{"compound": "Si-I", "system": "arsenic at a substitutional site paired with the chlorine interstitial, M_tot = 0 μ_B at q = +2, M_tot = 1 μ_B at q = +1", "method": "DFT-HSE06", "remark": "one charge is never the lowest (negative U); the pair isn't bound at some charges; such energies were too low in their lab check", "vertical photoluminescence energy for electron capture at charge +2 [eV]": 0.37, "vertical optical ionization energy, electron to the conduction band, initial charge state +1 [eV]": 0.81, "classical (Franck-Condon) emission energy for radiative hole capture at charge +1 [eV]": 0.33, "vertical optical ionization energy, hole to the valence band, initial charge state +2 [eV]": 0.77}
{"compound": "theta-Al2O3", "space_group": "C2/m", "system": "interstitial H, net spin 1 μB at charge 0 and 0 μB at charge -1", "method": "DFT-r2SCAN", "remark": "one charge is never the lowest (negative U); such energies were too low in their lab check", "vertical photoluminescence energy for electron capture at charge 0 [eV]": 0.39, "vertical optical ionization energy, electron to the conduction band, initial charge state -1 [eV]": 5.01, "classical (Franck-Condon) emission energy for radiative hole capture at charge -1 [eV]": 0.56, "vertical optical ionization energy, hole to the valence band, initial charge state 0 [eV]": 5.18}
{"compound": "baddeleyite-type HfO2", "system": "hydrogen interstitial paired with the oxygen self-interstitial, M_tot = 1 μ_B at q = 0, M_tot = 0 μ_B at q = -1", "method": "DFT-HSE06", "remark": "one charge is never the lowest (negative U); the host also self-traps holes; such energies were too low in their lab check", "classical (Franck-Condon) emission energy for radiative hole capture at charge -1 [eV]": 0.18, "vertical optical ionization energy, hole to the valence band, initial charge state 0 [eV]": 3.37}
{"compound": "4H-SiC", "space_group": "P6_3mc", "system": "scandium replacing silicon paired with a carbon-site vacancy, hk configuration, C(h) and Si(k) sites, total magnetic moment 1 μ_B for q = 0 and 0 μ_B for q = -1", "method": "HISS", "remark": "the spin is unsure; such values missed their lab check", "vertical photoluminescence energy for electron capture at charge 0 [eV]": 0.83, "vertical optical ionization energy, electron to the conduction band, initial charge state -1 [eV]": 1.76, "classical (Franck-Condon) emission energy for radiative hole capture at charge -1 [eV]": 1.92, "vertical optical ionization energy, hole to the valence band, initial charge state 0 [eV]": 2.85}
{"compound": "HfZrO4 (hafnium zirconium oxide)", "space_group": "Pc", "system": "tantalum replacing hafnium paired with the hydrogen interstitial, overall spin moment 0 μB when the defect charge is 0, 1 μB when it is -1, metastable arrangement when it is -1", "method": "HISS", "remark": "such values missed their lab check", "vertical photoluminescence energy for electron capture at charge 0 [eV]": 0.18, "vertical optical ionization energy, electron to the conduction band, initial charge state -1 [eV]": 2.11}